Simulation summary

Formula & Space group & Case & Functional & Result \\
\hline
LaTaP$_2$I$_2$ & R$\bar{3}$m & - & DFT-PBE & ρ$_{calc}$ 6.767 g/cc; mean nearest-neighbor separation 2.756 Å; a-axis length 5.253 Å; length of lattice vector c 19.58 Å; average I-site bond length (6 nearest neighbors) 3.120 Å \\
TiN & - & under biaxial strain of +3% in the (001) plane, other dimensions fixed & GFN1-xTB (tight binding) & lowest q = 0 optical phonon frequency ν$_{opt}$ (minus sign if imaginary) 214.3 cm⁻¹ \\